Compound, Space group, Case, Method, Remark, Result
alpha-quartz SiO2, P3221, "Zr on Si's site next to interstitial Cu, charge +2, spin 1/2, about C1 symmetry, nucleus: O with 1 Si at 1.66 Å, 1 Cu at 1.88 Å and 1 Zr at 2.06 Å, 1.88 Å from the atom with the most spin", hybrid DFT (HSE06), -, net p-electron spin within the atom's projector augmented-wave sphere 0.056 electrons
Nb, Im-3m, Be hopping between interstitial positions, RPBE on r²SCAN geometries, not checked against measurements, "formation energy of the highest transition state for Be migration, referenced to bulk Be 2.28 eV"
amorphous In-Zn oxide (In:Zn = 5:1), -, "In atom (bonded to 5 O at 2.07 to 2.49 Å), defect-free, quenched sample 6", HSE06 on r²SCAN geometries, "such values missed their lab check, which had only other elements; a learned potential made the glass", ¹¹⁵In NQCC (C_Q) 214 MHz
monoclinic O2Zr, P21/c, "Cl–Ta defect pair (Cl_O–Ta_Zr), charge +1, spin 1/2, on the O site with 3 Zr at a mean 2.09 Å, about C1 symmetry, nucleus: O with 2 Zr at 2.08 to 2.11 Å and 1 Ta at 2.10 Å, 2.1 Å from the atom with the most spin", PBEsol on HSE06 geometries, -, "isotropic ¹⁷O hyperfine constant A_iso 3.43 MHz; axial component of the ¹⁷O hyperfine tensor, (A∥ − A_iso)/2 -3.69 MHz; e²qQ/h for ¹⁷O -2.27 MHz; N↑ − N↓ in the atom's Voronoi cell 0.048 electrons"
bare Cu(110), -, "ordered monolayer of the thiol C18H38S (R-SH → RS* + ½ H2, R = octadecyl), 4.46 molecules per nm², 2 per cell", rev-vdW-DF2, this kind of calculation missed its lab check; without the metal adatoms that real thiolates bind; such changes were mostly too negative; a thicker slab binds a little more weakly, work function change upon coating -0.66 eV
Ti(N(CH3)2)2Cl2 adsorbed on Si-terminated C54-TiSi2(111) precovered with 17.6 Ti per nm², -, 1.36 nm² cell, rev-vdW-DF2, this method missed its lab check on clean surfaces; the program warned about an electronic state; an adsorbed state may be short-lived; it may split as it lands, binding energy to the surface (negative if bound) -4.62 eV; change in adsorption energy relative to the clean surface (positive = weaker binding) -2.88 eV
"amorphous mixed oxide of indium, gallium and zinc in the atomic proportions 1:4:1", -, "O atom (bonded to 3 Ga; 2.77 Å from the defect) at an O vacancy holding one H (charge -1; as H on metal; the missing O was bonded to 2 Ga and 1 Zn; nearest metals Zn at 1.6 Å, Ga at 1.7 Å, Ga at 1.9 Å, Ga at 3.2 Å and Ga at 3.2 Å)", DFT (r2SCAN), "not checked against measurements; a learned potential made the glass; metals trap two of the electrons, and in HSE06 such forms are almost never as stable as charge +1; without the cell's charged background, about 0.2 eV higher per unit of positive charge; with the core hole its sign may differ", "ΔEB(O 1s, initial state) with respect to the pristine-film O average 0.67 eV; change in the atom's initial-state O 1s binding energy on introducing the defect -0.01 eV"
"amorphous mixed oxide of indium, gallium and zinc in the atomic proportions 5:1:6", -, "O atom (neighbours Zn at 2.00 Å (which has 4 O), Zn at 2.03 Å (4 O), In at 2.18 Å (6 O), In at 2.40 Å (6 O)), defect-free, quenched sample 6, 1 eV broadening, energy scale calibrated to ZnO's measured peak", r²SCAN with a full core hole, such values missed their lab check; a learned potential made the glass, oxygen K-edge XAS onset (0.25 Mb cross-section threshold) 531.61 eV; absorption-weighted mean photon energy ⟨E⟩ at the O K edge from 528 to 548 eV 538.05 eV; location of the 1st of 3 maxima in the O K-edge absorption cross-section 533.5 eV; energy of the 2nd of 3 maxima in the oxygen K-edge X-ray absorption spectrum 537.3 eV; oxygen K-edge NEXAFS peak position (3rd peak out of 3) 545.3 eV